Simulation summary

Formula; Symmetry; Case; Functional; Result
GeSi₂; P3m1; ε_biax = -2.4% in the (11-20) plane, all other strains zero; GFN1-xTB (tight binding); lowest optical phonon frequency at Γ (imaginary shown as negative) 56.54 cm-1
WMo₂; P-3m1; under biaxial strain of +3.6% in the (0001) plane; AM05; average volume per atom 16.1 Å^3/atom